Within HSE06 hybrid DFT, MgCd4O5 (I4/m, no. 87) (-1% uniaxial strain along [100]) is found to have a c of 4.652 angstrom, a calculated density of 7.401 g/cm3, a mean nearest-neighbour distance of 2.219 angstrom, a distance from magnesium to the closest atom in its first coordination shell of 2.141 angstrom, a d_max from Mg to its first coordination shell of 2.326 angstrom and a mean lateral strain ε_lat of 0.341 %.
Within DFT (PBEsol), Ba2PrRuO6 (P4/mmm) (+3% uniaxial strain along [100]) (remark: doubtful: the run may have ended in a false, metastable or unconverged electronic or spin state) is found to have a c of 4.157 angstrom, a calculated density of 6.955 g/cm3, a mean nearest-neighbour distance of 2.202 angstrom, a distance from ruthenium to the closest atom in its first coordination shell of 1.998 angstrom, a d_max from Ru to its first coordination shell of 2.079 angstrom and a mean lateral strain ε_lat of -1.125 %.